DFT results

Crystal  Space group  Case  Theory  Remark  Result
bulk SiGe (F-43m) in which 3.12% of the germanium sites are occupied by carbon (impurity density 7.3×10²⁰ cm⁻³)  -  ordered alloy, periodic dopants in charge state q = 0, undoped lattice parameters from r2SCAN, w/o SOC  r²SCAN  not checked against measurements  impurity scattering potential for electrons (rms matrix element times cell volume) at q = 0.57 Å⁻¹ and 0.04 eV from the conduction band edge 43 eV Å³
amorphous InGaZnO4 with a low mass density of 5.24 g cm⁻³  -  Ga atom (bonded to 5 O; 2.58 Å from the defect) at interstitial H (charge +1; as a hydroxyl; nearest metals Ga at 2.5 Å, Ga at 2.6 Å, Zn at 2.6 Å, In at 2.7 Å and Ga at 2.9 Å)  HSE06 on r2SCAN geometries  such values missed their lab check; a learned potential made the glass; the sign means little, as η is near 1  C_Q (e²qQ/h) of ⁷¹Ga -11.1 MHz
HfO2 (polar orthorhombic Pca2₁) doped with Ca on 3.12% of the cation sublattice and charge-balanced by vacancies on 1.56% of O sites  -  (111)-oriented film at 0% biaxial strain, single Hf31CaO63 special quasirandom structure, lowest unconstrained polarization-switching path found for 32 formula units  DFT-LDA  not checked against measurements  ΔEsw (switching barrier) 53.7 meV per formula unit
the aqueous oxidation of the Si-Si bond of Si(OH)F2-SiH3 (a cluster model of silicon) by H2O2  -  3 further explicit waters, etchant at 1 mol/L, multistep oxidation  LC-ωPBE-D3(BJ)/SMD//B3LYP-D4  this method missed its lab check; in ωB97M-V/SMD it lies below a neighboring minimum, so is no barrier from that side  free energy of TS1 (Si–O formation with H transfer) relative to the isolated reactants at 25 °C 44.6 kJ mol⁻¹
Li2AgSn  F-43m  no grain boundaries, completely diffuse surface scattering, orientation average  r2SCAN with spin–orbit coupling + a Boltzmann size-effect model  not checked against measurements; its bulk resistivity comes from a calculation that missed its lab check  ρ(295 K) of a square wire, w = h = 5 nm 33.5 uOhm cm; ρ(295 K) of a square wire, w = h = 10 nm 21.4 uOhm cm; ρ(295 K) of a square wire, w = h = 20 nm 15.2 uOhm cm; ρ(295 K) of a square wire, w = h = 50 nm 11.6 uOhm cm
the gas-phase dissociative ionization e⁻ + Co(SiCl3) → Co + SiCl3⁺ + 2 e⁻  -  -  B2GP-PLYP-D3(BJ)//ωB97X-D3(BJ)  not checked against measurements  thermochemical reaction threshold ΔE(0 K) 10.53 eV
single Ru adatom on the W(110) surface alloy with 25 at.% Ta in the outermost layer  -  -  r2SCAN+rVV10  the added element's arrangement is assumed  minimum adatom–W distance at the TS of the lowest-barrier hop 2.31 angstrom; height above the topmost atom of the clean surface at the saddle point of the lowest-barrier hop 1.79 angstrom; Bader charge at the transition state for the most favourable hop -0.62 e; adatom spin moment magnitude (Hirshfeld) at the lowest-barrier hopping saddle point 0.00 Bohr magnetons
β-Si3N4  -  Si-site C complexed with Si-site Al, charge -1, Cs symmetry, local vibrational mode: the 2nd highest of 2, in a phonon gap  RPBE at r2SCAN's lattice  its lab check passed, but had no case like this  harmonic vibrational frequency 774 cm-1